At the r2SCAN level, the (010) surface of CaRhSn2 [Cmcm] shows a vacuum work function of 2.99 eV. At the r2SCAN level, ordered Mg₀.₅Zn₀.₅O [No. 26] shows a mass per unit volume of 4.28 g/cc, a ΔE vs. competing phases of 51 meV atom⁻¹ and a cohesive energy (E_coh) of 4.47 eV per atom. At the r2SCAN level, Sc₆Te₂Zn [No. 62] shows a mass per unit volume of 4.69 g/cc, a ΔE vs. competing phases of 4 meV atom⁻¹, a cohesive energy (E_coh) of 4.06 eV per atom and a D(EF) of 0.86 per eV per atom. At the LDA level, NiV₃Zr₂ [No. 194] shows a spin-fluctuation repulsion parameter μₛ of 0.31.